Calculations on Ga<sub>2</sub>AlAsSb<sub>2</sub> in P3m1 (+2.25% [0001] uniaxial strain) with LAK yield a density of states within about 0.2 eV of the Fermi level of 0.020 states/eV per atom.
With HISS, we obtain for Ba2SrRuSe6 in R-3 a density of states within about 0.2 eV of the Fermi level of 0.400 states/eV per atom, a spin polarisation near the Fermi level of -91.37 % and a largest spin moment on one atom of 2.052 μB.
Calculations on V<sub>2</sub>Co<sub>3</sub>Ni in Cmmm (at a pressure of 2.5 GPa) with WC yield a density of states within about 0.2 eV of the Fermi level of 1.149 states/eV per atom.
Calculations on MgScRu in P-62m with HSE06 hybrid DFT (remark: doubtful) yield a density of states within about 0.2 eV of the Fermi level of 0.389 states/eV per atom.
With HISS, we obtain for VPd3 in Pm-3m (+0.75% uniaxial strain along [111]) (remark: not the ground state) a density of states within about 0.2 eV of the Fermi level of 0.460 states/eV per atom, a spin polarisation near the Fermi level of -53.66 % and a largest spin moment on one atom of 2.585 μB.
Calculations on Fe<sub>4</sub>Ir in I4/m (+3% [110] uniaxial strain) with r2SCAN meta-GGA yield a density of states within about 0.2 eV of the Fermi level of 0.493 states/eV per atom, a spin polarisation near the Fermi level of -19.96 %, a largest spin moment on one atom of 2.964 μB, an energy relative to the unstrained cell of 5.508 meV/atom and a uniaxial stress, positive in tension of 4.617 GPa.
With vdW-DF2, we obtain for V<sub>2</sub>GeC MAX phase a density of states within about 0.2 eV of the Fermi level of 0.720 states/eV per atom.
Calculations on PdAu<sub>2</sub>Zn in I-4m2 (at the lattice parameters of NiAu<sub>2</sub>Zn) with DFT (PBEsol) yield a density of states within about 0.2 eV of the Fermi level of 0.242 states/eV per atom, a mean Fermi velocity of 10.92 10⁵ m/s, a Drude plasma energy (mean over directions) of 7.285 eV, a Drude plasma energy (in the basal plane) of 6.312 eV, a Drude plasma energy (along c) of 8.919 eV and a resistivity times mean free path, ρλ (mean over directions) of 10.27 10⁻¹⁶ Ω m².